Simulation summary

We ran LAK on Pb3SnTi2O9 [P4mm] and found that its me* is 0.87 m_0. We ran PBE+U on Sr4V3O10 [C2/m] and found that its lattice parameter a is 5.602 Å, its unit-cell edge length b is 5.618 Å, its c is 14.10 Å and its lattice parameter β (conventional cell) is 101.2 °.